{"compound": "Cu2NiBa", "space_group": "R3m, no. 160", "system": "neutral Cu-site vacancy (VCu) (site 2 of 2), 32-atom cell, from the pure elements", "method": "SOGGA", "remark": "doubtful: it includes the strain energy of another functional's geometry", "E_form [eV]": 1.07}
{"compound": "TiSnSe2Te2", "space_group": "P2/m", "system": "sheet, 2 layers", "method": "LDA", "remark": "doubtful: the k-mesh, or the interpolation on it, may be too coarse", "density of states within about 0.2 eV of the Fermi energy [states/eV per atom]": 0.398}